Calculated properties

* entrance-channel complex of the protolysis RuF₅(g) + CH₃CH(CH₃)OH(g) → Ru(CH₃CH(CH₃)O)F₄(g) + HF(g), spin quartet: ωB97X-D3(BJ) H-F bond distance (bond that forms during the reaction) 2.32 Å, Mayer bond index of the H-F bond that the reaction creates 0.00
* reactant complex of the protolysis reaction MoO₂F₂ + HN(CH₃)₂ → MoO₂(N(CH₃)₂)F + HF in the gas phase, spin-zero state: ωB97X-D3(BJ) H-F bond distance (bond that forms during the reaction) 2.47 Å, Mayer bond index of the H-F bond that the reaction creates 0.00